First-principles data

formula & symmetry & method & density of states within about 0.2 eV of the Fermi energy [states/eV per atom] & mean Fermi speed [10⁵ m/s] \\
\hline
TiHf & #123 & revPBE & 1.627 & 3.731 \\